Calculated properties

With TASK, we obtain for an Al vacancy near the interface of Si3N4 on the polar faces of Al0.25Ga0.75N (1.4 Å into the Al0.25Ga0.75N from interface 2, the N face, (000-1), of Al0.25Ga0.75N against Si3N4, at a site bonded to 4 N) (remark: one site in one model; shallow levels aren't counted; includes a wider rearrangement of the stack) a q(EF = E_VBM), Al₀.₂₅Ga₀.₇₅N of 3 e and a stable charge state at the CBM of Al₀.₂₅Ga₀.₇₅N of -3 e.